First-principles data

Q: What does DFT-HSE06 give for Sc$_{4}$Ru$_{3}$Si [P4/mmm]?
A: The calculated energy gap is 0.00 eV.

Q: What does DFT-PBEsol give for sulfur substituting for oxygen (5-fold site) in orthorhombic perovskite YbCrO$_{3}$ (1 in 24)?
A: The lattice parameter along the a axis is 5.561 Å, the unit-cell parameter b is 7.459 Å, the cell length c is 5.163 Å, the average bond length at the dopant site (2 nearest neighbors) is 2.184 Å and the ΔV/V (per-atom volumes) is 2.937 %.